Calculated properties

compound	space group	theory	remark	energy of formation [eV per atom]
Au₄BSi	C2/m, monoclinic	AM05	doubtful: it includes the strain energy of another functional's geometry	0.3